DFT results

Task: estimate the LAK result for O on N's site in a stack of monoclinic HfO2(010) between TiN(001) electrodes with 7.5 more O per nm² (4.4 Å inside the electrode from interface 1, at a site bonded to 6 Ti, 9.4×10¹³ per cm²) (remark: one site in one model; not checked against measurements).
Answer: E_f at the electrode's E_F (O2 and N2 molecule references) -2.15 eV

Task: estimate the GGA-PBEsol result for the La_Mo defect in an MIM stack of amorphous Al2O3 between Mo(110) electrodes with an excess of 6.2 O/nm² (outermost electrode layer at interface 1, site coordinated by 6 Mo + 3 O, 8.9×10¹³ cm⁻²) (remark: one site in one model; not checked against measurements).
Answer: formation energy at the electrode's Fermi level (against double hcp La and bcc Mo) -1.78 eV

Q: What does r²SCAN give for C on O's site in a stack of amorphous SiO2 between TiN(001) electrodes with 1.7 more O per nm² (N = 8.6×10¹³ cm⁻², 2.7 Å from the electrode's outermost plane at interface 1, site with 2 Si and 1 Ti bonds) (remark: one site in one model; the defect moves or rebonds away from this site; includes another atom's leaving its site; not checked against measurements)?
A: The formation energy at the electrode Fermi level, referenced to graphite and molecular O2 is 6.32 eV.

Q: What does LAK give for oxygen vacancy in W(110)/amorphous HfO2/W(110) capacitor stack (N = 8.8×10¹³ cm⁻², 1.3 Å from the electrode's outermost plane at interface 2, site with 1 Hf and 3 W bonds) (remark: one site in one model; not checked against measurements)?
A: The defect formation energy, E_F set by the metal electrode, μ from the total energy of the O2 molecule is 4.25 eV, the energy to transfer this site's O into an inner interstitial site of the electrode (negative if energetically favourable) is 4.91 eV and the reaction energy for moving this site's oxygen atom to the nearer interface (negative = exothermic) is -0.81 eV.